Calculated properties

Sc$_3$VO$_4$Br$_4$ (Fmm2, #42), under 3 GPa pressure by r2SCAN+D3(BJ) (remark: without LO-TO splitting) → highest phonon wavenumber at q = 0 (without LO–TO splitting) 683 cm^-1
ScCuSe$_2$ (P-42$_1$m, #113), using the ScCuS$_2$ cell parameters by r2SCAN+D3(BJ) → lowest Γ-point phonon frequency excluding acoustic modes (imaginary reported as negative) 68.04 cm^-1
LiCaScF$_6$ (P-6, #174) by AK13 → mean electronic dielectric constant ε$_∞$ 2.409, n$_∞$ (orientational average) 1.552, birefringence (n$_e$ − n$_o$) 0.048
YLuF$_2$Cl$_4$ (C2, #5) by GGA-PBEsol → formation energy -2.91 eV atom⁻¹
CaLaCdCu (F-43m, #216) by r²SCAN → cell volume per atom 26.3 Å³ per atom
Ti$_3$MoIr$_2$ (Cmmm, #65), under biaxial strain of +1% in the (001) plane by r²SCAN → distance from Ti to its farthest first-shell neighbor 2.719 Å, strain along the (001) plane normal -0.859 %
Y2AgAuTe (P-6m2), at 1.5 GPa by WC → density of states within about 0.2 eV of the Fermi energy 0.995 states/eV per atom
MnNi7 (Fm-3m) by HSE → K$_0$ 161 GPa